Calculated properties

r2SCAN meta-GGA run on HgCdO2 in R-3m, (01-12) surface finished: E_vac − E_VBM = 5.34 eV
r2SCAN+rVV10 run on orthorhombic cesium perrhenate (CsReO4) in Pbcn, No. 60, (001) surface plane (remark: perhaps lowered by a distortion) finished: surface energy per unit area = 0.17 J/m²
DD-r2SCANH with spin-orbit coupling run on orthorhombic AgLi5O4 in Fddd, No. 70 finished: calculated energy gap = 4.01 eV
r2SCAN+rVV10 run on monoclinic NbMg6Sb2N9 in C2/m, No. 12 finished: volume = 10.6 Å^3/atom
r2SCAN meta-GGA run on hexagonal Be2Zr2I in P6_3/mmc, No. 194, (0001) surface plane finished: WF = 3.56 eV
DFT-LDA run on hexagonal Cu18Mg4LaBa in P-6m2, No. 187, compare: mixture finished: V0 (LDA) = 14.09 Å^3/atom, formation energy in the local density approximation = -0.099 eV per atom
the study of doping limits (r2SCAN, against HSE06's band edges) run on CdZnSn2O6 in R3 finished: p-type Fermi-level pinning energy above the valence-band maximum = 1.99 eV, n-type dopability limit below the conduction-band minimum (CBM) = -0.94 eV
r2SCAN+rVV10 run on tetragonal Al6Ga2Ru7Li2Na2 in P4/nmm, No. 129 finished: calculated energy gap = 0.00 eV
r2SCAN+U run on triclinic NiTi7V7O28P in P1, No. 1 finished: net spin moment = 0.00 μ_B/atom
r2SCAN meta-GGA run on rhombohedral Sn2TaZr2C2 in R-3m, No. 166 finished: density = 8.80 g/cm^3, E_coh per atom = 6.48 eV per atom, N(EF) = 0.292 per eV per atom
HSE06 hybrid DFT run on trigonal Cd2Cu2Sr2BaP4 in P-3, No. 147 finished: calculated smallest direct gap = 1.27 eV, density = 5.16 g/cm^3
r2SCAN+rVV10 run on cubic SrVO3 in Pm-3m finished: density = 5.51 g/cm^3, energy above the lowest-energy combination of other phases = -31 meV atom⁻¹, E_coh per atom = 6.20 eV per atom, N(EF) = 0.27 per eV per atom